Simulation summary

Pd3In7 (Im-3m) / r2SCAN meta-GGA / mean phonon frequency (Pd): 126 cm-1 / mean phonon frequency (In): 100 cm-1
RbEuO2 (R-3m) / r2SCAN meta-GGA / mean phonon frequency: 210 cm-1 / Debye temperature of the mean phonon frequency: 403 K / widest phonon gap: 49 cm-1 / zero point energy: 39.1 meV/atom / isochoric specific heat at 298 K: 0.334 J/(g K)
Ca3Si2As4 (C2/c) / r2SCAN meta-GGA / mean phonon frequency (Ca): 161 cm-1 / mean phonon frequency (Si): 330 cm-1 / mean phonon frequency (As): 151 cm-1
ZrGeO4 (I4_1/amd) / r2SCAN meta-GGA / mean phonon frequency (Zr): 228 cm-1 / mean phonon frequency (Ge): 312 cm-1 / mean phonon frequency (O): 470 cm-1
NaFe(SO4)2 (C2/m) / r²SCAN+U / mean phonon frequency (Na): 145 cm-1 / mean phonon frequency (Fe): 242 cm-1 / mean phonon frequency (S): 682 cm-1 / mean phonon frequency (O): 513 cm-1
AgCr2Se4 (Fd-3m) / r2SCAN meta-GGA / mean phonon frequency (Ag): 100 cm-1 / mean phonon frequency (Cr): 200 cm-1 / mean phonon frequency (Se): 151 cm-1
Li2ZnGeS4 (Pc) / r2SCAN meta-GGA / mean phonon frequency (Li): 332 cm-1 / mean phonon frequency (Zn): 145 cm-1 / mean phonon frequency (Ge): 213 cm-1 / mean phonon frequency (S): 249 cm-1
AgHg2InTe4 (I-42m) / r²SCAN+rVV10 / mean phonon frequency: 93 cm-1 / Debye temperature of the mean phonon frequency: 179 K / widest phonon gap: 19 cm-1 / zero point energy: 17.3 meV/atom / isochoric specific heat at 298 K: 0.172 J/(g K)
Cu3Au-type ScIr3 / r2SCAN meta-GGA / mean phonon frequency (Sc): 239 cm-1 / mean phonon frequency (Ir): 120 cm-1
6H-CaAlSi / r2SCAN meta-GGA / mean phonon frequency (Ca): 160 cm-1 / mean phonon frequency (Al): 251 cm-1 / mean phonon frequency (Si): 252 cm-1
BaCu2SnS4 (P3121) / r2SCAN meta-GGA / mean phonon frequency (Ba): 86 cm-1 / mean phonon frequency (Cu): 106 cm-1 / mean phonon frequency (Sn): 143 cm-1 / mean phonon frequency (S): 237 cm-1
Ba2Mn2Bi2O (P63/mmc) / r²SCAN+rVV10 / mean phonon frequency: 144 cm-1 / Debye temperature of the mean phonon frequency: 275 K / widest phonon gap: 267 cm-1 / zero point energy: 26.7 meV/atom / isochoric specific heat at 298 K: 0.201 J/(g K)
MnP2O6 (C2/c) / r²SCAN+U / mean phonon frequency (Mn): 191 cm-1 / mean phonon frequency (P): 640 cm-1 / mean phonon frequency (O): 522 cm-1
LaCuAl3 (I4mm) / r2SCAN meta-GGA / mean phonon frequency (La): 112 cm-1 / mean phonon frequency (Cu): 156 cm-1 / mean phonon frequency (Al): 247 cm-1
PtH2Cl6 (C2/c) / r²SCAN+rVV10 / mean phonon frequency (Pt): 151 cm-1 / mean phonon frequency (H): 1106 cm-1 / mean phonon frequency (Cl): 177 cm-1
LaVO4 (P4/nbm) / r2SCAN meta-GGA / mean phonon frequency (La): 129 cm-1 / mean phonon frequency (V): 401 cm-1 / mean phonon frequency (O): 416 cm-1
ZrSi2 (Pnma) / r2SCAN meta-GGA / mean phonon frequency (Zr): 185 cm-1 / mean phonon frequency (Si): 287 cm-1
La2ScAlO6 (P2_1/c) / r2SCAN meta-GGA / mean phonon frequency (La): 129 cm-1 / mean phonon frequency (Sc): 320 cm-1 / mean phonon frequency (Al): 410 cm-1 / mean phonon frequency (O): 407 cm-1
AgCrP2S6 (P2/c) / r²SCAN+rVV10 / mean phonon frequency (Ag): 54 cm-1 / mean phonon frequency (Cr): 228 cm-1 / mean phonon frequency (P): 408 cm-1 / mean phonon frequency (S): 256 cm-1
SbO(AsO4) (C2/c) / r2SCAN meta-GGA / mean phonon frequency (Sb): 237 cm-1 / mean phonon frequency (As): 338 cm-1 / mean phonon frequency (O): 478 cm-1
Ag2Zn3F8 (C2/m) / r2SCAN meta-GGA / mean phonon frequency (Ag): 78 cm-1 / mean phonon frequency (Zn): 185 cm-1 / mean phonon frequency (F): 268 cm-1
orthorhombic TbMnO3 / r²SCAN+U / mean phonon frequency (Tb): 134 cm-1 / mean phonon frequency (Mn): 290 cm-1 / mean phonon frequency (O): 416 cm-1
Mg2Al2Te2Se3 (P-3m1) / r²SCAN+rVV10 / mean phonon frequency (Mg): 201 cm-1 / mean phonon frequency (Al): 300 cm-1 / mean phonon frequency (Te): 106 cm-1 / mean phonon frequency (Se): 130 cm-1
Rb2MnU3O11 (R-3c) / r²SCAN+U / mean phonon frequency (Rb): 99 cm-1 / mean phonon frequency (Mn): 166 cm-1 / mean phonon frequency (U): 155 cm-1 / mean phonon frequency (O): 375 cm-1